Simulation summary

Calculations on HgCd2C3N6 [C2/m] with PET-OMat-S (machine-learned potential) (remark: doubtful: the cell and its end members may not have kept one structure) yield an enthalpy of mixing ΔH_mix from the R-3m end members CdCN2 and HgCN2 of -1.547 meV/atom.

With GW (G0W0 from r²SCAN), we obtain for the Ag_Li defect in LiMnO2 (lithium manganese(III) oxide) [Fddd] (substitution level 1/8) a computed widest band gap in the vicinity of the Fermi level of 2.068 eV and a computed energy gap between occupied and unoccupied states of 2.068 eV.

Calculations on the In_Ga defect in Ga3Sr3Si2SbO14 [P321] (substitution level 1/6) with HSE06 hybrid DFT yield a lattice parameter a of 8.327 angstrom, a unit-cell parameter c of 5.140 angstrom, an average distance from the dopant site to its 4 nearest neighbors of 2.049 angstrom and a change in average atomic volume of 1.741 %.

With r2SCAN meta-GGA, we obtain for the Ta-Rh-Cu compound TaRhCu4 [F-43m] a density of states N(E) averaged over approximately E_F ± 0.4 eV of 0.380 states/eV per atom.

Calculations on a thin (110)-oriented layer of titanium molybdenum germanide TiMoGe4 (thickness t ≈ 8 Å (ordered-cell indices)) with r2SCAN meta-GGA yield a conduction band minimum below the vacuum level of 4.26 eV.

With DFT (PBEsol), we obtain for the (10-10) surface of cadmium zinc sulfide CdZn2S3 [P31m] (17.5 Å thick film) a specific surface energy of 0.41 J m⁻².

Calculations on a thin (0001)-oriented layer of manganese gallium silicide Mn2Ga2Si (thickness t ≈ 10 Å (ordered-cell indices)) with DFT-LDA yield a density of states N(E) averaged over approximately E_F ± 0.2 eV of 0.548 states/eV per atom, a spin polarization near E_F of -6.97 % and a largest atomic spin magnetic moment of 3.062 μB.

Calculations on a (0 0 1)-oriented Ga2CdGeO6 surface [C2/c] (7.9 Å thick film) with HSE06 hybrid DFT yield an ionization potential of 7.63 eV.

With HSE06 hybrid DFT, we obtain for the calcium lanthanum bismuth oxide Ca2LaBiO6 [R-3] a computed bandgap of 4.06 eV.

With r2SCAN meta-GGA, we obtain for Cu3Au-type InNi3 a density of states N(E) averaged over approximately E_F ± 0.2 eV of 0.689 states/eV per atom, a mean magnitude of the group velocity on the Fermi surface of 2.979 10⁵ m/s, a spin polarization near E_F of -64.24 % and a largest atomic spin magnetic moment of 0.354 μB.

With PET-OMAD-S (machine-learned potential), we obtain for the Mg-Ir-Pt-In compound Mg4IrPtIn2 [P-6m2] a ΔH_f of -0.43 eV atom⁻¹.

Calculations on the Bi_Te defect (site 1 of 2) in barium indium telluride BaIn2Te4 [Cccm] (substitution level 1/16) with r2SCAN meta-GGA yield a computed widest band gap in the vicinity of the Fermi level of 0.602 eV and a computed energy gap between occupied and unoccupied states of 0.602 eV.

Calculations on the Ru-Pt-Cu-Al compound RuPtCuAl6 [P4mm] with r2SCAN meta-GGA yield an atomic volume of 16.8 Å^3/atom.

With PBEsol+DMFT, we obtain for the Be_Co defect in Mn-Co-Al compound MnCo2Al [Fm-3m] (substitution level 1/16) a maximum PM-phase persistent d-shell moment of 3.241 μB and a largest instantaneous d-electron local moment of 3.463 μB.

With DFT-LDA, we obtain for a 2D form of ScTeI [P3m1] (thickness 1 layer) (remark: doubtful) an ionization potential of 5.44 eV.

With PBEsol+U, we obtain for N substituting for O (site 2 of 3) in Li2FeAlO4 [Pmn21] (1 in 16) a total magnetic moment per cell of 19 μB and a largest atomic spin magnetic moment of 4.058 μB.

Calculations on the potassium terbium sulfide KTbS2 [R-3m] with DFT (PBEsol) yield a lattice parameter a of 4.014 angstrom and a unit-cell parameter c of 21.71 angstrom. Experiment gives it a = 4.051, c = 21.87 Å (α-NaFeO2 type, X-ray diffraction).

Calculations on Ag substituting for Pt (next to 4 Mg and 8 Pt) in MgPt3 [Cmmm] (2.78% Ag) with r2SCAN meta-GGA yield a lattice parameter a of 5.631 angstrom, a b lattice parameter of 7.616 angstrom, a unit-cell parameter c of 2.855 angstrom, an average distance from the dopant site to its 12 nearest neighbors of 2.807 angstrom and a change in average atomic volume of 0.339 %.

With r²SCAN+rVV10, we obtain for Cd substituting for Sn in La2Sn2O7 [Fd-3m] (1 in 8) (remark: doubtful: it includes the strain energy of another functional's geometry) a substitutional energy of 5.58 eV.

Calculations on Bi4Mg4Na2KCs [I4mm] with r2SCAN meta-GGA yield a ΔH_f of -0.55 eV atom⁻¹.

With BEEF-vdW, we obtain for the (0 0 1) surface of NiAl3 (nickel trialuminide) [Pnma] (12.0 Å thick film) a density of states N(E) averaged over approximately E_F ± 0.2 eV of 0.325 states/eV per atom.

Calculations on the calcium tin lead oxide Ca8SnPbO10 [P4] with DFT (PBEsol) yield an enthalpy of mixing ΔH_mix from the I4 end members Ca4PbO5 and Ca4SnO5 of 1.117 meV/atom.

With r2SCAN meta-GGA, we obtain for the neutral v_S defect (site 3 of 3) in Zn6S3Se2Te [P3m1] (36 atoms per supercell) an average outward movement of the atoms coordinating the defect site of -0.189 angstrom and a maximum atomic displacement in the host lattice of 0.661 angstrom.

Calculations on a neutral Pd vacancy in PdAu4In [C2/m] (36-atom cell) with HSE06 hybrid DFT yield a density of states N(E) averaged over approximately E_F ± 0.4 eV of 0.257 states/eV per atom.